First-principles data

Ag2CdGeS3Se [Cm]; HSE12s; volume 24 Å³ per atom
LaYV2O8 [I-4m2]; DFT (PBEsol); bulk modulus 125 GPa